Calculated properties

amorphous InGaZnO_x (In/Ga/Zn molar ratio 1/4/1), O atom (of a hydroxyl; neighbours Zn at 1.90 Å (which has 4 O), Zn at 1.95 Å (4 O), Ga at 2.26 Å (5 O); H at 1.005 Å; 1.01 Å from the defect) at interstitial H (charge +1; as a hydroxyl; nearest metals Ga at 2.3 Å, Zn at 2.4 Å, Zn at 2.4 Å, Ga at 2.7 Å and Ga at 3.0 Å) by r²SCAN (remark: not checked against measurements; a learned potential made the glass; without the cell's charged background, about 0.2 eV higher per unit of positive charge; with the core hole its sign may differ) → initial-state O 1s core-level shift (CLS) from the mean O binding energy in the defect-free film 0.21 eV, initial-state O 1s core-level binding energy shift relative to the same atom in the defect-free structure 0.45 eV
amorphous InGaZnO_x (In/Ga/Zn molar ratio 3/1/2), O atom (bonded to 1 In and 3 Zn; 3.30 Å from the defect) at an O vacancy with one H 4.4 Å away (charge -1; as H on metal; the missing O was bonded to 3 In; the metals nearest to the vacant site are In at 1.5 Å, In at 2.2 Å, Ga at 2.5 Å, In at 2.7 Å and In at 3.5 Å) by r²SCAN (remark: not checked against measurements; a learned potential made the glass; it may ionize in a larger cell; metals trap two of the electrons, and in HSE06 such forms are almost never as stable as charge +1; includes a lasting rearrangement of the glass; without the cell's charged background, about 0.2 eV higher per unit of positive charge; with the core hole its sign may differ) → initial-state O 1s core-level shift (CLS) from the mean O binding energy in the defect-free film 0.30 eV, initial-state O 1s core-level binding energy shift relative to the same atom in the defect-free structure -0.06 eV
non-crystalline In-Zn oxide of metal composition In:Zn = 1:2, O atom (bonded to 1 In and 3 Zn; 3.33 Å from the defect) at an O vacancy (charge 0; the missing O was bonded to 4 Zn; nearest metals Zn at 1.4 Å, Zn at 1.6 Å, Zn at 1.7 Å, Zn at 2.3 Å and Zn at 3.1 Å) by r²SCAN (remark: not checked against measurements; a learned potential made the glass; with the core hole its sign may differ) → initial-state O 1s core-level shift (CLS) from the mean O binding energy in the defect-free film -0.31 eV, initial-state O 1s core-level binding energy shift relative to the same atom in the defect-free structure 0.07 eV
amorphous InGaZnO_x (In/Ga/Zn molar ratio 5/1/3), O atom (bonded to 3 In and 1 Zn; 2.96 Å from the defect) at interstitial H (charge -1; as a hydroxyl; nearest metals Zn at 2.4 Å, Zn at 2.5 Å, In at 2.7 Å, In at 3.0 Å and Zn at 3.1 Å) by r²SCAN (remark: not checked against measurements; a learned potential made the glass; it may ionize in a larger cell; metals trap two of the electrons, and in HSE06 such forms are almost never as stable as charge +1; without the cell's charged background, about 0.2 eV higher per unit of positive charge; with the core hole its sign may differ) → initial-state O 1s core-level shift (CLS) from the mean O binding energy in the defect-free film -0.14 eV, initial-state O 1s core-level binding energy shift relative to the same atom in the defect-free structure -0.13 eV
amorphous Ga-Zn oxide (Ga:Zn = 1:2), O atom (bonded to 1 Ga and 2 Zn; 2.56 Å from the defect) at an O vacancy holding one H (charge +1; as H on metal; the missing O was bonded to 1 Ga and 3 Zn; nearest metals Ga at 1.7 Å, Zn at 2.2 Å, Zn at 2.3 Å, Zn at 2.6 Å and Zn at 3.4 Å) by r²SCAN (remark: not checked against measurements; a learned potential made the glass; without the cell's charged background, about 0.2 eV higher per unit of positive charge; with the core hole its sign may differ) → initial-state O 1s core-level shift (CLS) from the mean O binding energy in the defect-free film 0.01 eV, initial-state O 1s core-level binding energy shift relative to the same atom in the defect-free structure 0.12 eV
non-crystalline Ga-Zn oxide of metal composition Ga:Zn = 5:1, O atom (bonded to 2 Ga and 1 Zn; 2.41 Å from the defect) at an O vacancy holding two H (charge +2; as one H on metal and a hydroxyl; the missing O was bonded to 3 Ga; nearest metals Ga at 1.9 Å, Ga at 2.0 Å, Ga at 2.1 Å, Zn at 3.0 Å and Ga at 3.1 Å) by r²SCAN (remark: not checked against measurements; a learned potential made the glass; without the cell's charged background, about 0.2 eV higher per unit of positive charge; with the core hole its sign may differ) → initial-state O 1s core-level shift (CLS) from the mean O binding energy in the defect-free film -0.01 eV, initial-state O 1s core-level binding energy shift relative to the same atom in the defect-free structure 0.26 eV
non-crystalline In-Ga oxide of metal composition In:Ga = 3:1, O atom (bonded to 3 In; 2.97 Å from the defect) at an O vacancy holding one H (charge +1; as H on metal; the missing O was bonded to 3 In; nearest metals In at 2.2 Å, In at 2.5 Å, In at 2.6 Å, In at 2.8 Å and Ga at 3.0 Å) by r²SCAN (remark: not checked against measurements; a learned potential made the glass; without the cell's charged background, about 0.2 eV higher per unit of positive charge; with the core hole its sign may differ) → initial-state O 1s core-level shift (CLS) from the mean O binding energy in the defect-free film -0.01 eV, initial-state O 1s core-level binding energy shift relative to the same atom in the defect-free structure -0.14 eV
amorphous InGaZnO_x (In/Ga/Zn molar ratio 3/2/1), O atom (bonded to 2 In, 1 Ga and 1 Zn; 3.05 Å from the defect) at an O vacancy holding one H (charge +1; as H on metal; the missing O was bonded to 1 In and 2 Ga; nearest metals Ga at 1.7 Å, Ga at 2.1 Å, In at 2.5 Å, Ga at 3.0 Å and Zn at 3.6 Å) by r²SCAN (remark: not checked against measurements; a learned potential made the glass; without the cell's charged background, about 0.2 eV higher per unit of positive charge; with the core hole its sign may differ) → initial-state O 1s core-level shift (CLS) from the mean O binding energy in the defect-free film -0.10 eV, initial-state O 1s core-level binding energy shift relative to the same atom in the defect-free structure -0.06 eV
amorphous Ga-Zn oxide (Ga:Zn = 1:1), O atom (bonded to 2 Ga and 1 Zn; 3.17 Å from the defect) at an O vacancy holding one H (charge -1; as H on metal; the missing O was bonded to 2 Ga and 1 Zn; nearest metals Zn at 1.7 Å, Ga at 1.7 Å, Ga at 2.1 Å, Zn at 3.4 Å and Ga at 3.5 Å) by r²SCAN (remark: not checked against measurements; a learned potential made the glass; metals trap two of the electrons; without the cell's charged background, about 0.2 eV higher per unit of positive charge; with the core hole its sign may differ) → initial-state O 1s core-level shift (CLS) from the mean O binding energy in the defect-free film 0.21 eV, initial-state O 1s core-level binding energy shift relative to the same atom in the defect-free structure -0.34 eV
amorphous In-Ga-Zn oxide (In:Ga:Zn = 2:1:2), O atom (bonded to 2 In and 1 Ga; 3.57 Å from the defect) at interstitial H (charge +1; as a hydroxyl; nearest metals In at 2.5 Å, In at 2.5 Å, In at 2.7 Å, Zn at 3.0 Å and In at 3.3 Å) by r²SCAN (remark: not checked against measurements; a learned potential made the glass; without the cell's charged background, about 0.2 eV higher per unit of positive charge; with the core hole its sign may differ) → initial-state O 1s core-level shift (CLS) from the mean O binding energy in the defect-free film 0.09 eV, initial-state O 1s core-level binding energy shift relative to the same atom in the defect-free structure 0.10 eV
non-crystalline In-Ga oxide of metal composition In:Ga = 1:2, O atom (bonded to 2 In and 2 Ga; 3.64 Å from the defect) at interstitial H (charge +1; as a hydroxyl; nearest metals Ga at 2.3 Å, Ga at 2.4 Å, In at 2.5 Å, Ga at 3.0 Å and In at 3.0 Å) by r²SCAN (remark: not checked against measurements; a learned potential made the glass; without the cell's charged background, about 0.2 eV higher per unit of positive charge; with the core hole its sign may differ) → initial-state O 1s core-level shift (CLS) from the mean O binding energy in the defect-free film 0.28 eV, initial-state O 1s core-level binding energy shift relative to the same atom in the defect-free structure 0.31 eV
amorphous InGaZnO_x (In/Ga/Zn molar ratio 5/1/6), O atom (bonded to 1 In, 1 Ga and 1 Zn; 1.85 Å from the defect) at interstitial H (charge +1; as a hydroxyl; nearest metals Ga at 2.6 Å, In at 2.7 Å, In at 2.8 Å, In at 2.9 Å and Zn at 3.3 Å) by r²SCAN (remark: not checked against measurements; a learned potential made the glass; without the cell's charged background, about 0.2 eV higher per unit of positive charge; with the core hole its sign may differ) → initial-state O 1s core-level shift (CLS) from the mean O binding energy in the defect-free film 0.00 eV, initial-state O 1s core-level binding energy shift relative to the same atom in the defect-free structure 0.29 eV
amorphous In-Ga oxide (In:Ga = 1:5), O atom (bonded to 2 In and 2 Ga; 3.91 Å from the defect) at an O vacancy (charge +2; the missing O was bonded to 1 In and 2 Ga; nearest metals Ga at 2.1 Å, Ga at 2.3 Å, In at 2.4 Å, Ga at 3.1 Å and Ga at 3.2 Å) by r²SCAN (remark: not checked against measurements; a learned potential made the glass; includes a lasting rearrangement of the glass; without the cell's charged background, about 0.2 eV higher per unit of positive charge; with the core hole its sign may differ) → initial-state O 1s core-level shift (CLS) from the mean O binding energy in the defect-free film 0.94 eV, initial-state O 1s core-level binding energy shift relative to the same atom in the defect-free structure 0.05 eV
non-crystalline In-Ga oxide of metal composition In:Ga = 1:1, O atom (bonded to 2 In and 1 Ga; 3.31 Å from the defect) at an O vacancy (charge 0; the missing O was bonded to 1 In and 2 Ga; nearest metals Ga at 1.4 Å, In at 1.9 Å, Ga at 2.2 Å, In at 3.6 Å and Ga at 3.7 Å) by r²SCAN (remark: not checked against measurements; a learned potential made the glass; with the core hole its sign may differ) → initial-state O 1s core-level shift (CLS) from the mean O binding energy in the defect-free film 0.09 eV, initial-state O 1s core-level binding energy shift relative to the same atom in the defect-free structure -0.04 eV
amorphous In-Ga-Zn oxide (In:Ga:Zn = 4:1:1), O atom (bonded to 3 In and 1 Zn; 2.89 Å from the defect) at an O vacancy holding one H (charge -1; as H on metal; the missing O was bonded to 1 In and 2 Ga; nearest metals Ga at 1.6 Å, In at 1.7 Å, Ga at 2.1 Å, In at 3.5 Å and In at 3.6 Å) by r²SCAN (remark: not checked against measurements; a learned potential made the glass; it may ionize in a larger cell; metals trap two of the electrons, and in HSE06 such forms are almost never as stable as charge +1; without the cell's charged background, about 0.2 eV higher per unit of positive charge; with the core hole its sign may differ) → initial-state O 1s core-level shift (CLS) from the mean O binding energy in the defect-free film 0.60 eV, initial-state O 1s core-level binding energy shift relative to the same atom in the defect-free structure -0.06 eV
non-crystalline Ga-Zn oxide of metal composition Ga:Zn = 2:1, O atom (bonded to 2 Ga and 1 Zn; 3.86 Å from the defect) at an O vacancy holding two H (charge 0; as two H on metals; the missing O was bonded to 3 Ga; nearest metals Ga at 1.8 Å, Ga at 2.1 Å, Ga at 2.2 Å, Zn at 3.4 Å and Ga at 3.5 Å) by r²SCAN (remark: not checked against measurements; a learned potential made the glass; with the core hole its sign may differ) → initial-state O 1s core-level shift (CLS) from the mean O binding energy in the defect-free film 0.26 eV, initial-state O 1s core-level binding energy shift relative to the same atom in the defect-free structure -0.01 eV
amorphous In-Zn oxide (In:Zn = 2:1), O atom (neighbours Zn at 1.98 Å (which has 4 O), In at 2.11 Å (5 O), In at 2.16 Å (5 O), In at 2.22 Å (5 O)), defect-free, quenched sample 4 by r²SCAN (remark: not checked against measurements; a learned potential made the glass) → initial-state O 1s core-level shift (CLS) from the mean O binding energy in the defect-free film 0.52 eV
amorphous In-Zn oxide (In:Zn = 1:5), O atom (bonded to 2 In and 1 Zn; to 3 In and 1 Zn without the defect; 3.02 Å from the defect) at an O vacancy (charge 0; the missing O was bonded to 1 In and 3 Zn; nearest metals Zn at 1.6 Å, Zn at 2.1 Å, Zn at 2.3 Å, In at 2.6 Å and Zn at 3.3 Å) by r²SCAN (remark: not checked against measurements; a learned potential made the glass; with the core hole its sign may differ) → initial-state O 1s core-level shift (CLS) from the mean O binding energy in the defect-free film -0.09 eV, initial-state O 1s core-level binding energy shift relative to the same atom in the defect-free structure -0.04 eV
a-Ga2O3, O atom (bonded to 3 Ga; 3.33 Å from the defect) at an O vacancy (charge +2; the missing O was bonded to 4 Ga; nearest metals Ga at 2.1 Å, Ga at 2.1 Å, Ga at 2.3 Å, Ga at 2.4 Å and Ga at 3.1 Å) by r²SCAN (remark: not checked against measurements; a learned potential made the glass; without the cell's charged background, about 0.2 eV higher per unit of positive charge; with the core hole its sign may differ) → initial-state O 1s core-level shift (CLS) from the mean O binding energy in the defect-free film 0.34 eV, initial-state O 1s core-level binding energy shift relative to the same atom in the defect-free structure 0.31 eV
amorphous In-Ga-Zn oxide (In:Ga:Zn = 3:1:1), O atom (bonded to 1 In and 3 Zn; 3.20 Å from the defect) at an O vacancy (charge 0; the missing O was bonded to 2 In and 2 Zn; nearest metals Zn at 1.6 Å, Zn at 1.8 Å, In at 1.8 Å, In at 2.5 Å and Zn at 3.7 Å) by r²SCAN (remark: not checked against measurements; a learned potential made the glass; with the core hole its sign may differ) → initial-state O 1s core-level shift (CLS) from the mean O binding energy in the defect-free film 0.51 eV, initial-state O 1s core-level binding energy shift relative to the same atom in the defect-free structure -0.04 eV
amorphous Ga-Zn oxide (Ga:Zn = 1:5), O atom (bonded to 1 Ga and 2 Zn; 3.17 Å from the defect) at an O vacancy holding two H (charge +2; as one H on metal and a hydroxyl; the missing O was bonded to 1 Ga and 3 Zn; nearest metals Ga at 1.8 Å, Zn at 1.9 Å, Zn at 2.5 Å, Ga at 3.2 Å and Zn at 3.2 Å) by r²SCAN (remark: not checked against measurements; a learned potential made the glass; without the cell's charged background, about 0.2 eV higher per unit of positive charge; with the core hole its sign may differ) → initial-state O 1s core-level shift (CLS) from the mean O binding energy in the defect-free film -0.31 eV, initial-state O 1s core-level binding energy shift relative to the same atom in the defect-free structure -0.23 eV
amorphous InGaZnO_x (In/Ga/Zn molar ratio 2/1/3), O atom (bonded to 2 In, 1 Ga and 1 Zn; 3.04 Å from the defect) at an O vacancy (charge 0; the missing O was bonded to 2 In, 1 Ga and 1 Zn; nearest metals In at 1.7 Å, Zn at 1.9 Å, Ga at 2.1 Å, In at 2.7 Å and Zn at 3.7 Å) by r²SCAN (remark: not checked against measurements; a learned potential made the glass; with the core hole its sign may differ) → initial-state O 1s core-level shift (CLS) from the mean O binding energy in the defect-free film -0.07 eV, initial-state O 1s core-level binding energy shift relative to the same atom in the defect-free structure 0.23 eV
amorphous InGaZnO_x (In/Ga/Zn molar ratio 2/3/1), O atom (neighbours Ga at 1.80 Å (which has 4 O), Ga at 1.95 Å (5 O), In at 2.14 Å (5 O); 2.65 Å from the defect) at interstitial H (charge -1; as H on metal; nearest metals In at 1.9 Å, In at 1.9 Å, In at 2.8 Å, Ga at 3.0 Å and Ga at 3.1 Å) by r²SCAN (remark: not checked against measurements; a learned potential made the glass; usually not the lowest form at this charge; includes a lasting rearrangement of the glass; without the cell's charged background, about 0.2 eV higher per unit of positive charge; with the core hole its sign may differ) → initial-state O 1s core-level shift (CLS) from the mean O binding energy in the defect-free film -1.11 eV, initial-state O 1s core-level binding energy shift relative to the same atom in the defect-free structure -1.24 eV
amorphous In-Ga-Zn oxide (In:Ga:Zn = 2:1:1), O atom (bonded to 3 In and 1 Zn; 3.89 Å from the defect) at an O vacancy with one H 2.9 Å away (charge -1; as H on metal; the missing O was bonded to 2 In, 1 Ga and 1 Zn; the metals nearest to the vacant site are Ga at 1.6 Å, In at 1.9 Å, Zn at 2.3 Å, In at 2.3 Å and Zn at 3.0 Å) by r²SCAN (remark: not checked against measurements; a learned potential made the glass; it may ionize in a larger cell; metals trap two of the electrons, and in HSE06 such forms are almost never as stable as charge +1; without the cell's charged background, about 0.2 eV higher per unit of positive charge; with the core hole its sign may differ) → initial-state O 1s core-level shift (CLS) from the mean O binding energy in the defect-free film -0.19 eV, initial-state O 1s core-level binding energy shift relative to the same atom in the defect-free structure 0.00 eV
amorphous InGaZnO_x (In/Ga/Zn molar ratio 1/1/2), O atom (bonded to 1 In, 1 Ga and 1 Zn; 2.91 Å from the defect) at interstitial H (charge -1; as H on metal; nearest metals Zn at 1.7 Å, In at 2.0 Å, In at 2.8 Å, Zn at 3.1 Å and Ga at 3.4 Å) by r²SCAN (remark: not checked against measurements; a learned potential made the glass; usually not the lowest form at this charge; without the cell's charged background, about 0.2 eV higher per unit of positive charge; with the core hole its sign may differ) → initial-state O 1s core-level shift (CLS) from the mean O binding energy in the defect-free film -0.23 eV, initial-state O 1s core-level binding energy shift relative to the same atom in the defect-free structure -0.06 eV
amorphous In-Ga-Zn oxide (In:Ga:Zn = 10:1:1), O atom (bonded to 3 In and 1 Ga; 3.46 Å from the defect) at an O vacancy (charge 0; the missing O was bonded to 2 Ga and 1 Zn; nearest metals Ga at 1.5 Å, Ga at 1.7 Å, Zn at 2.1 Å, Ga at 3.2 Å and In at 3.5 Å) by r²SCAN (remark: not checked against measurements; a learned potential made the glass; it may ionize in a larger cell; with the core hole its sign may differ) → initial-state O 1s core-level shift (CLS) from the mean O binding energy in the defect-free film -0.05 eV, initial-state O 1s core-level binding energy shift relative to the same atom in the defect-free structure -0.10 eV
amorphous InGaZnO_x (In/Ga/Zn molar ratio 1/3/2), O atom (bonded to 3 Ga and 1 Zn; 2.70 Å from the defect) at an O vacancy with one H 3.6 Å away (charge -1; as H on metal; the missing O was bonded to 1 Ga and 3 Zn; the metals nearest to the vacant site are Zn at 1.2 Å, Ga at 1.6 Å, Zn at 2.4 Å, Ga at 3.0 Å and Ga at 3.5 Å) by r²SCAN (remark: not checked against measurements; a learned potential made the glass; metals trap two of the electrons, and in HSE06 such forms are almost never as stable as charge +1; without the cell's charged background, about 0.2 eV higher per unit of positive charge; with the core hole its sign may differ) → initial-state O 1s core-level shift (CLS) from the mean O binding energy in the defect-free film 0.29 eV, initial-state O 1s core-level binding energy shift relative to the same atom in the defect-free structure 0.02 eV
amorphous In-Ga oxide (In:Ga = 2:1), O atom (bonded to 3 In; 2.95 Å from the defect) at an O vacancy holding two H (charge 0; as two H on metals; the missing O was bonded to 1 In and 2 Ga; nearest metals Ga at 2.0 Å, Ga at 2.1 Å, In at 2.4 Å, In at 2.9 Å and Ga at 3.6 Å) by r²SCAN (remark: not checked against measurements; a learned potential made the glass; with the core hole its sign may differ) → initial-state O 1s core-level shift (CLS) from the mean O binding energy in the defect-free film 0.16 eV, initial-state O 1s core-level binding energy shift relative to the same atom in the defect-free structure -0.05 eV
amorphous InGaZnO_x (In/Ga/Zn molar ratio 1/2/1), O atom (bonded to 2 In and 1 Ga; 2.91 Å from the defect) at an O vacancy (charge 0; the missing O was bonded to 1 In and 2 Ga; nearest metals Ga at 1.4 Å, Ga at 1.5 Å, In at 3.3 Å, In at 3.4 Å and Ga at 3.5 Å) by r²SCAN (remark: not checked against measurements; a learned potential made the glass; includes a lasting rearrangement of the glass; with the core hole its sign may differ) → initial-state O 1s core-level shift (CLS) from the mean O binding energy in the defect-free film -0.06 eV, initial-state O 1s core-level binding energy shift relative to the same atom in the defect-free structure 0.17 eV
amorphous In-Ga-Zn oxide (In:Ga:Zn = 4:2:3), O atom (neighbours Zn at 1.90 Å (which has 4 O), Zn at 1.94 Å (5 O), In at 2.23 Å (5 O); 2.6 Å from the defect) at interstitial H (charge -1; as H on metal; nearest metals Zn at 1.6 Å, In at 2.0 Å, Zn at 2.7 Å, Zn at 2.8 Å and Zn at 3.1 Å) by r²SCAN (remark: not checked against measurements; a learned potential made the glass; usually not the lowest form at this charge; includes a lasting rearrangement of the glass; without the cell's charged background, about 0.2 eV higher per unit of positive charge; with the core hole its sign may differ) → initial-state O 1s core-level shift (CLS) from the mean O binding energy in the defect-free film -0.85 eV, initial-state O 1s core-level binding energy shift relative to the same atom in the defect-free structure -0.81 eV
non-crystalline In-Zn oxide of metal composition In:Zn = 5:1, O atom (bonded to 4 In; 2.93 Å from the defect) at an O vacancy holding one H (charge +1; as H on metal; the missing O was bonded to 3 In; nearest metals In at 2.1 Å, In at 2.3 Å, In at 2.4 Å, Zn at 3.1 Å and In at 3.8 Å) by r²SCAN (remark: not checked against measurements; a learned potential made the glass; without the cell's charged background, about 0.2 eV higher per unit of positive charge; with the core hole its sign may differ) → initial-state O 1s core-level shift (CLS) from the mean O binding energy in the defect-free film 0.46 eV, initial-state O 1s core-level binding energy shift relative to the same atom in the defect-free structure 0.10 eV
low-density a-InGaZnO4 (ρ = 5.53 g/cm³), O atom (bonded to 1 In, 1 Ga and 2 Zn; 3.72 Å from the defect) at an O vacancy holding one H (charge -1; as H on metal; the missing O was bonded to 1 Ga and 2 Zn; nearest metals Zn at 1.2 Å, Zn at 1.8 Å, Ga at 1.9 Å, Zn at 3.3 Å and Ga at 3.8 Å) by r²SCAN (remark: not checked against measurements; a learned potential made the glass; it may ionize in a larger cell; metals trap two of the electrons, and in HSE06 such forms are almost never as stable as charge +1; without the cell's charged background, about 0.2 eV higher per unit of positive charge; with the core hole its sign may differ) → initial-state O 1s core-level shift (CLS) from the mean O binding energy in the defect-free film 0.28 eV, initial-state O 1s core-level binding energy shift relative to the same atom in the defect-free structure -0.11 eV